Simulation summary

- 3C-SiC (F-43m), B on C's site next to N on C's site, 3C polytype, charge +1, spin 1/2, about Cs symmetry: r2SCAN on HSE06 geometries sum of B atomic spin populations 0.28 electrons, sum of C atomic spin populations 0.54 electrons, sum of N atomic spin populations 0.00 electrons, sum of Si atomic spin populations 0.17 electrons
- HfSiO4 (I41/amd), B on Si's site next to Si on Hf's site, charge -2, spin 1/2, about Cs symmetry: DD-PBE0 on HSE06 geometries sum of B atomic spin populations 0.00 electrons, sum of Hf atomic spin populations 0.01 electrons, sum of O atomic spin populations 0.36 electrons, sum of Si atomic spin populations 0.63 electrons
- BN (F-43m), C-for-N substitution paired with a S-for-N substitution, charge +1, spin 1/2, about Cs symmetry: PBEsol on HSE06 geometries sum of B atomic spin populations 0.20 electrons, sum of C atomic spin populations 0.26 electrons, sum of N atomic spin populations 0.46 electrons, sum of S atomic spin populations 0.08 electrons